Q: What does PBEsol+D3(BJ) give for CaMg3As2N6 (P1) (remark: doubtful: it includes the strain energy of another functional's geometry)?
A: The ΔE_mix vs. Cmc21 Mg2AsN3 and Cmc21 Ca2AsN3 is 13.84 meV per atom.